Relaxed structures from a DFT study of Ni on Ga's site at the Ga core of the perfect 60° dislocation in GaP (F-43m)

They can include metastable forms and reference structures, such as a clean host or a free molecule. Learned potentials proposed many of the starting structures, and made any amorphous part.

The defect in the dipole's cell (Ga287NiP288, charge -2, net moment 1 μB), relaxed in r2SCAN:
576
Lattice="18.2202 -18.9769 -0.8794 21.7806 18.9769 0.4988 0 0 15.4207" pbc="T T T"
P 23.88 -0.408 -0.225
P 22.124 -3.561 -0.005
Ga 17.619 -2.767 -0.018
Ga 24.344 -2.751 0.002
P 20.065 -6.722 0.143
Ga 22.284 -5.929 0.121
P 15.469 -3.606 0.067
P 19.848 -16.21 0.193
Ga 22.134 -15.413 0.191
P 22.295 -13.04 0.219
Ga 17.852 -12.256 0.25
Ga 24.567 -12.277 0.234
P 17.901 -9.891 0.248
P 24.618 -9.881 0.211
Ga 20.116 -9.089 0.204
Ga 26.873 -9.07 0.248
P 26.874 -6.653 0.183
Ga 15.632 -5.955 0.203
Ga 29.127 -5.752 0.241
P 29.149 -3.313 0.157
Ga 15.461 -15.433 0.262
P 15.638 -13.067 0.312
P 10.661 -0.656 0.265
Ga 13.518 -9.126 0.365
P 13.467 -6.795 0.363
Ga 11.184 -2.926 0.386
Ga 31.591 -2.612 0.44
P 11.324 -9.906 0.49
Ga 9.105 -6.132 0.592
P 38.9 -0.422 0.623
P 6.883 -6.784 0.697
P 9.095 -3.842 0.709
Ga 34.417 0.415 0.711
Ga 4.979 -2.749 0.845
P 32.065 -0.307 0.762
P 35.02 2.748 0.838
Ga 33.107 6.751 0.941
P 5.515 -0.428 1.037
Ga 7.864 0.299 1.046
Ga 1.17 0.42 1.004
Ga 30.919 3.735 1.046
P 30.897 6.058 1.05
P 8.486 2.633 1.107
Ga 28.668 9.876 1.131
P 28.793 2.875 1.22
Ga 10.91 3.322 1.23
P 10.88 5.778 1.209
Ga 26.501 6.811 1.208
P 13.132 9.089 1.228
P 26.459 9.136 1.221
P 24.342 5.94 1.313
Ga 13.126 6.665 1.279
P 19.875 9.079 1.33
Ga 15.389 9.883 1.298
Ga 22.093 9.884 1.309
P 22.146 12.247 1.336
P 15.451 12.271 1.299
Ga 17.722 13.039 1.345
Ga 24.361 13.066 1.301
P 15.625 2.73 1.409
Ga 17.843 3.544 1.438
Ga 24.49 3.582 1.388
P 17.697 5.916 1.358
Ga 19.917 6.711 1.358
P 17.92 15.403 1.4
P 24.531 15.424 1.377
Ga 20.201 16.213 1.415
P 13.865 -0.509 1.496
P 22.325 2.752 1.456
Ga 16.016 0.371 1.59
P 20.529 -0.42 1.668
P 27.275 -0.314 1.694
Ga 22.703 0.401 1.653
P 18.758 -3.57 1.931
Ga 20.948 -2.768 1.894
P 25.575 -3.508 1.967
Ga 14.347 -2.809 1.976
Ga 27.828 -2.626 2.014
Ga 18.774 -15.41 2.128
Ga 21.186 -12.246 2.147
P 21.24 -9.874 2.133
Ga 23.48 -9.086 2.128
P 16.744 -6.74 2.131
P 23.446 -6.707 2.064
Ga 18.934 -5.931 2.062
Ga 25.684 -5.886 2.087
P 16.534 -16.234 2.164
P 18.948 -13.043 2.168
P 27.997 -9.91 2.194
Ga 16.804 -9.094 2.181
P 30.267 -6.605 2.202
Ga 14.587 -12.244 2.254
P 14.612 -9.9 2.278
Ga 12.37 -6.031 2.307
Ga 32.558 -5.863 2.339
P 12.256 -3.71 2.292
Ga 10.225 -9.161 2.438
P 32.718 -3.486 2.368
Ga 35.061 -2.744 2.449
Ga 29.251 0.782 2.396
P 10.201 -6.853 2.493
P 35.593 -0.417 2.549
Ga 5.843 -5.969 2.649
Ga 37.857 0.398 2.551
Ni 31.573 0.726 2.611
P 5.93 -3.63 2.748
Ga 8.142 -2.97 2.676
Ga 34.04 3.639 2.79
P 34.17 5.972 2.849
P 2.201 -0.396 2.932
P 8.76 -0.702 2.999
Ga 4.492 0.412 2.963
P 5.006 2.752 2.997
P 31.886 2.876 2.955
Ga 7.359 3.477 3.03
P 7.464 5.876 3.049
Ga 29.802 6.829 2.983
P 29.773 9.143 3.035
Ga 27.69 3.773 3.092
P 27.6 6.085 3.114
Ga 9.749 6.635 3.117
Ga 12.009 9.942 3.135
P 12.172 2.614 3.195
P 14.304 5.891 3.229
Ga 23.239 6.732 3.243
P 16.52 9.083 3.236
P 23.187 9.09 3.23
Ga 25.381 9.91 3.168
P 25.412 12.253 3.212
Ga 12.619 0.243 3.314
P 25.604 2.784 3.304
Ga 14.41 3.499 3.297
P 21.043 5.921 3.29
Ga 16.545 6.7 3.272
Ga 18.761 9.871 3.257
P 18.824 12.241 3.273
Ga 21.064 13.044 3.273
P 21.258 15.408 3.336
Ga 23.504 16.241 3.319
P 19.007 2.751 3.389
Ga 21.2 3.556 3.368
Ga 26.012 0.427 3.55
P 17.198 -0.423 3.564
P 23.852 -0.411 3.609
Ga 19.376 0.395 3.562
P 22.121 -3.563 3.85
Ga 17.621 -2.764 3.838
Ga 24.339 -2.749 3.849
P 15.471 -3.603 3.923
P 19.848 -16.209 4.048
Ga 22.135 -15.412 4.047
P 20.066 -6.721 3.998
P 26.887 -6.635 4.036
Ga 22.284 -5.929 3.975
P 29.187 -3.26 4
Ga 15.493 -15.419 4.107
P 22.297 -13.038 4.074
Ga 17.86 -12.25 4.104
Ga 24.57 -12.272 4.089
P 17.904 -9.887 4.103
P 24.623 -9.875 4.066
Ga 20.118 -9.087 4.059
Ga 26.878 -9.057 4.102
Ga 15.635 -5.951 4.059
Ga 29.141 -5.712 4.095
P 10.66 -0.655 4.12
P 15.651 -13.058 4.164
Ga 13.523 -9.117 4.22
P 13.47 -6.787 4.219
Ga 11.184 -2.925 4.242
P 11.328 -9.887 4.346
Ga 31.682 -2.519 4.272
Ga 9.105 -6.132 4.447
P 32.345 -0.224 4.441
P 38.884 -0.415 4.485
Ga 34.602 0.412 4.498
P 6.883 -6.785 4.553
P 9.095 -3.842 4.565
Ga 4.979 -2.749 4.7
P 35.072 2.756 4.669
Ga 30.893 3.837 4.835
Ga 33.111 6.775 4.79
P 5.517 -0.428 4.893
Ga 7.865 0.3 4.901
Ga 1.162 0.421 4.865
P 30.888 6.134 4.9
Ga 29.229 0.785 5.046
P 8.487 2.633 4.963
P 28.725 3.073 5.025
Ga 28.668 9.876 4.986
Ga 10.911 3.324 5.085
P 10.881 5.78 5.064
Ga 13.127 6.668 5.134
Ga 26.506 6.803 5.066
P 13.133 9.092 5.082
P 26.461 9.131 5.081
Ga 24.49 3.585 5.211
P 17.698 5.916 5.213
P 24.343 5.943 5.166
Ga 19.918 6.711 5.212
P 19.876 9.079 5.185
Ga 15.39 9.889 5.154
Ga 22.094 9.883 5.164
P 22.147 12.247 5.191
P 15.45 12.279 5.154
Ga 17.721 13.045 5.203
Ga 24.362 13.067 5.155
P 24.532 15.424 5.232
P 15.625 2.731 5.264
P 22.328 2.752 5.308
Ga 17.843 3.544 5.293
P 17.914 15.411 5.259
Ga 20.196 16.218 5.273
P 13.864 -0.508 5.351
Ga 16.015 0.372 5.445
P 20.537 -0.417 5.527
P 27.206 -0.293 5.515
Ga 22.716 0.403 5.508
Ga 20.949 -2.766 5.748
P 18.76 -3.569 5.787
P 25.581 -3.498 5.816
Ga 14.347 -2.808 5.832
Ga 27.83 -2.592 5.833
P 23.45 -6.702 5.918
Ga 18.935 -5.93 5.918
Ga 25.688 -5.877 5.937
P 16.54 -16.231 6.022
Ga 18.78 -15.407 5.987
P 18.951 -13.041 6.024
Ga 21.189 -12.244 6.002
P 21.243 -9.872 5.988
P 27.999 -9.907 6.048
Ga 16.804 -9.095 6.035
Ga 23.483 -9.082 5.983
P 16.745 -6.741 5.986
Ga 14.585 -12.248 6.103
P 14.611 -9.903 6.132
P 30.269 -6.598 6.052
P 12.256 -3.708 6.148
Ga 12.37 -6.029 6.163
Ga 32.557 -5.85 6.19
P 32.716 -3.463 6.229
Ga 10.224 -9.157 6.295
Ga 35.059 -2.738 6.314
P 10.201 -6.85 6.35
P 35.589 -0.411 6.44
Ga 37.86 0.401 6.434
Ga 31.297 0.658 6.351
Ga 5.844 -5.969 6.505
Ga 8.142 -2.97 6.532
P 5.93 -3.63 6.604
Ga 34.065 3.621 6.604
P 31.868 2.935 6.721
P 34.166 5.96 6.691
P 2.203 -0.397 6.788
Ga 4.493 0.412 6.818
Ga 29.793 6.841 6.847
P 8.759 -0.702 6.855
P 5.007 2.752 6.852
Ga 7.36 3.478 6.885
P 7.465 5.877 6.904
P 29.769 9.152 6.899
Ga 27.657 3.759 6.956
P 27.599 6.079 6.99
Ga 9.75 6.636 6.971
Ga 12.01 9.945 6.987
Ga 25.38 9.913 7.023
P 12.172 2.615 7.051
P 14.305 5.891 7.084
P 21.043 5.921 7.145
Ga 16.546 6.7 7.127
Ga 23.239 6.731 7.096
P 16.521 9.083 7.089
P 23.188 9.089 7.085
Ga 18.763 9.871 7.112
P 18.825 12.241 7.127
P 25.412 12.255 7.068
Ga 21.065 13.044 7.128
Ga 12.619 0.243 7.169
P 19.008 2.75 7.244
P 25.572 2.811 7.164
Ga 14.411 3.499 7.152
Ga 21.201 3.558 7.22
P 21.259 15.408 7.19
Ga 23.505 16.239 7.175
P 17.197 -0.424 7.419
Ga 19.375 0.394 7.416
Ga 26.036 0.489 7.383
P 23.883 -0.398 7.472
P 22.127 -3.557 7.705
Ga 17.62 -2.766 7.693
Ga 24.347 -2.742 7.699
Ga 22.287 -5.925 7.829
P 15.47 -3.605 7.778
P 19.852 -16.209 7.906
Ga 22.137 -15.411 7.904
P 22.297 -13.037 7.93
Ga 24.57 -12.273 7.945
P 24.622 -9.876 7.92
Ga 20.119 -9.086 7.913
P 20.068 -6.719 7.853
P 26.882 -6.641 7.889
Ga 15.633 -5.953 7.914
Ga 29.136 -5.732 7.946
P 29.165 -3.279 7.852
Ga 15.486 -15.424 7.957
P 15.644 -13.061 8.018
Ga 17.858 -12.252 7.958
P 17.904 -9.888 7.958
Ga 26.877 -9.061 7.956
P 10.66 -0.654 7.976
Ga 13.521 -9.123 8.073
P 13.468 -6.792 8.074
Ga 11.184 -2.924 8.098
Ga 31.62 -2.6 8.15
P 11.326 -9.9 8.198
Ga 9.105 -6.13 8.304
P 38.9 -0.42 8.35
P 32.178 -0.27 8.333
Ga 34.509 0.425 8.349
P 6.883 -6.781 8.412
P 9.095 -3.841 8.421
P 35.045 2.758 8.517
Ga 4.979 -2.75 8.557
Ga 33.114 6.76 8.638
Ga 1.171 0.422 8.725
Ga 30.909 3.796 8.678
P 30.892 6.099 8.744
P 5.514 -0.429 8.75
Ga 7.863 0.299 8.757
P 8.486 2.633 8.818
Ga 28.667 9.881 8.848
P 28.741 3.025 8.87
Ga 10.91 3.323 8.94
P 10.88 5.78 8.919
Ga 26.498 6.816 8.924
P 13.133 9.092 8.935
P 26.458 9.14 8.941
P 24.338 5.948 9.027
Ga 13.127 6.667 8.988
P 19.877 9.079 9.042
Ga 15.39 9.888 9.005
Ga 22.095 9.882 9.021
P 22.146 12.246 9.048
P 15.451 12.279 9.003
Ga 24.363 13.064 9.014
P 15.627 2.73 9.119
Ga 17.846 3.543 9.149
Ga 24.472 3.594 9.083
P 17.699 5.915 9.068
Ga 19.92 6.711 9.069
Ga 17.723 13.042 9.057
P 17.919 15.407 9.115
P 24.531 15.423 9.09
Ga 20.202 16.215 9.129
P 13.865 -0.509 9.206
P 22.318 2.752 9.167
Ga 16.017 0.371 9.301
P 20.536 -0.419 9.381
P 27.164 -0.337 9.39
Ga 22.712 0.403 9.356
P 18.76 -3.57 9.642
Ga 20.949 -2.767 9.603
P 25.578 -3.506 9.673
Ga 14.347 -2.81 9.687
Ga 27.84 -2.645 9.716
Ga 29.066 0.881 9.669
Ga 18.773 -15.409 9.839
P 21.241 -9.873 9.843
Ga 23.482 -9.085 9.838
P 16.744 -6.741 9.841
P 23.448 -6.704 9.773
Ga 18.935 -5.931 9.772
Ga 25.687 -5.887 9.794
P 16.529 -16.232 9.874
P 18.947 -13.043 9.879
Ga 21.187 -12.245 9.857
P 27.997 -9.911 9.903
Ga 16.804 -9.096 9.89
P 30.266 -6.608 9.906
Ga 14.589 -12.247 9.96
P 14.61 -9.903 9.987
Ga 12.37 -6.032 10.018
Ga 32.557 -5.872 10.045
P 12.256 -3.711 10.003
Ga 10.226 -9.164 10.149
P 32.713 -3.489 10.083
P 10.201 -6.856 10.204
Ga 35.057 -2.746 10.164
P 35.551 -0.409 10.27
Ga 37.839 0.401 10.273
Ga 5.843 -5.971 10.364
Ga 8.142 -2.97 10.388
Ga 31.357 0.683 10.36
P 5.93 -3.631 10.46
Ga 34.088 3.633 10.47
P 34.168 5.966 10.549
P 31.888 2.958 10.59
P 8.761 -0.703 10.71
P 2.199 -0.396 10.651
Ga 4.491 0.412 10.677
P 5.006 2.752 10.71
Ga 7.359 3.477 10.741
Ga 29.806 6.824 10.699
Ga 27.655 3.772 10.814
P 7.464 5.875 10.759
P 27.603 6.083 10.838
Ga 9.749 6.633 10.826
P 29.773 9.138 10.751
Ga 12.009 9.937 10.842
P 12.172 2.614 10.905
P 14.304 5.89 10.938
P 16.52 9.082 10.942
P 23.187 9.088 10.944
Ga 25.382 9.906 10.888
P 25.413 12.25 10.928
Ga 12.619 0.242 11.024
P 25.576 2.802 11.019
Ga 14.411 3.498 11.006
P 21.043 5.919 11.003
Ga 16.545 6.699 10.981
Ga 23.239 6.731 10.96
Ga 18.761 9.871 10.968
P 18.823 12.242 10.984
Ga 21.064 13.044 10.985
P 21.257 15.408 11.05
Ga 23.503 16.241 11.032
P 19.008 2.75 11.102
Ga 21.201 3.556 11.084
P 17.2 -0.424 11.275
P 23.854 -0.413 11.331
Ga 19.379 0.394 11.274
Ga 25.992 0.472 11.281
Ga 17.62 -2.766 11.548
P 15.47 -3.605 11.633
P 22.123 -3.562 11.56
Ga 24.343 -2.755 11.56
P 20.066 -6.721 11.708
P 26.88 -6.646 11.747
Ga 22.284 -5.93 11.685
P 29.17 -3.293 11.722
P 19.839 -16.21 11.762
Ga 15.488 -15.425 11.818
Ga 22.13 -15.413 11.759
P 22.293 -13.039 11.785
Ga 17.856 -12.253 11.814
Ga 24.567 -12.276 11.8
P 17.902 -9.889 11.813
P 24.62 -9.879 11.776
Ga 20.117 -9.088 11.769
Ga 26.876 -9.067 11.812
Ga 15.633 -5.954 11.769
Ga 29.136 -5.749 11.807
P 10.661 -0.657 11.831
P 15.643 -13.062 11.875
Ga 13.52 -9.125 11.93
P 13.468 -6.794 11.929
Ga 11.184 -2.927 11.952
Ga 31.636 -2.636 12.013
P 11.326 -9.902 12.055
Ga 9.105 -6.135 12.159
P 38.86 -0.413 12.207
P 32.257 -0.323 12.238
Ga 34.554 0.413 12.227
P 6.884 -6.792 12.266
P 9.095 -3.844 12.275
Ga 4.98 -2.749 12.411
P 35.051 2.753 12.38
Ga 33.114 6.758 12.501
P 5.52 -0.429 12.603
Ga 7.867 0.299 12.612
Ga 1.148 0.421 12.58
Ga 30.902 3.791 12.563
P 30.892 6.094 12.607
P 8.487 2.633 12.673
P 28.733 3.021 12.728
Ga 28.671 9.867 12.704
Ga 10.911 3.322 12.795
P 10.88 5.778 12.774
Ga 13.127 6.664 12.843
Ga 26.513 6.786 12.799
P 13.133 9.088 12.791
P 26.465 9.118 12.8
P 17.696 5.915 12.923
P 24.345 5.94 12.885
Ga 19.916 6.71 12.924
P 19.875 9.078 12.895
Ga 15.39 9.882 12.861
Ga 22.092 9.882 12.877
P 22.146 12.245 12.902
P 15.449 12.272 12.861
Ga 17.719 13.044 12.913
Ga 24.361 13.068 12.866
P 24.533 15.424 12.942
P 15.624 2.73 12.974
P 22.33 2.75 13.027
Ga 17.842 3.543 13.005
Ga 24.491 3.586 12.957
P 17.908 15.413 12.974
Ga 20.192 16.218 12.985
P 13.864 -0.51 13.061
P 20.539 -0.419 13.241
Ga 16.015 0.37 13.155
Ga 22.717 0.401 13.232
P 27.16 -0.345 13.253
P 18.76 -3.571 13.497
P 25.572 -3.512 13.532
Ga 14.346 -2.81 13.542
Ga 20.949 -2.768 13.461
Ga 29.081 0.859 13.48
P 23.445 -6.707 13.629
Ga 18.934 -5.931 13.628
Ga 27.833 -2.655 13.581
P 16.517 -16.234 13.74
Ga 18.765 -15.411 13.699
P 18.943 -13.045 13.735
Ga 21.184 -12.248 13.713
P 21.238 -9.875 13.699
Ga 16.803 -9.097 13.747
Ga 23.479 -9.088 13.694
P 16.743 -6.743 13.697
Ga 25.684 -5.892 13.652
Ga 14.585 -12.25 13.819
P 14.609 -9.906 13.843
P 27.996 -9.915 13.759
P 30.265 -6.617 13.766
Ga 12.369 -6.034 13.873
Ga 32.556 -5.881 13.905
P 12.255 -3.713 13.858
Ga 10.224 -9.167 14.006
P 32.706 -3.504 13.955
Ga 35.044 -2.742 14.029
P 10.2 -6.858 14.059
Ga 5.843 -5.97 14.214
Ga 8.142 -2.97 14.242
P 35.513 -0.403 14.182
Ga 37.813 0.4 14.151
Ga 31.35 0.654 14.215
P 5.931 -3.63 14.313
Ga 34.08 3.623 14.338
P 34.166 5.959 14.408
P 2.204 -0.398 14.493
Ga 4.494 0.412 14.526
P 31.887 2.933 14.459
P 8.761 -0.703 14.565
P 5.006 2.752 14.562
Ga 7.359 3.476 14.595
P 7.463 5.874 14.614
Ga 29.81 6.808 14.572
P 29.775 9.126 14.609
Ga 27.706 3.706 14.75
P 27.619 6.035 14.711
Ga 9.749 6.631 14.681
Ga 12.008 9.932 14.698
Ga 25.379 9.914 14.732
P 12.172 2.614 14.761
P 14.303 5.89 14.795
Ga 16.544 6.699 14.837
Ga 23.237 6.73 14.814
P 16.519 9.081 14.799
P 23.186 9.088 14.796
Ga 18.76 9.869 14.822
P 18.824 12.239 14.836
P 25.411 12.255 14.777
Ga 21.064 13.043 14.837
Ga 12.619 0.242 14.879
P 25.596 2.788 14.888
Ga 14.41 3.498 14.862
Ga 21.2 3.557 14.937
P 21.041 5.92 14.856
P 21.26 15.406 14.898
Ga 23.505 16.239 14.884
P 19.007 2.75 14.955
P 17.195 -0.425 15.128
Ga 19.372 0.394 15.127
Ga 26.042 0.46 15.184
